With mBEEF, we obtain for a neutral In-on-Ga antisite (site 1 of 3) in ScIn2Ga3N6 (space group Cm) (36-atom cell, from the pure elements) (remark: doubtful: it includes the strain energy of another functional's geometry) a defect formation energy of 1.20 eV.

Calculations on a neutral Si-on-Ge antisite (site 5 of 5) in Sn4SiGe5 (space group Cm) (30-atom cell, from the pure elements) with SevenNet-0 (machine-learned potential) yield a defect formation energy of 0.20 eV.

With TM, we obtain for a neutral selenium monovacancy (next to 3 W) in W<sub>3</sub>MoSe<sub>6</sub>Te<sub>2</sub> (space group No. 44) (24-atom cell, from the pure elements) (remark: doubtful: it includes the strain energy of another functional's geometry) a defect formation energy of 3.35 eV.

With GGA-PBEsol, we obtain for a neutral tin monovacancy (next to 4 S and 2 Se) in VSn<sub>3</sub>S<sub>6</sub>Se<sub>2</sub> (space group No. 8) (24-atom cell, from the pure elements) a defect formation energy of 2.83 eV.